Q: What does DFT (r2SCAN) give for ordered Cd0.25Hg0.25Zn0.5Te (space group Pm, monoclinic) (-1.2% equibiaxial strain in (001))?
A: The calculated smallest direct gap is 0.858 eV.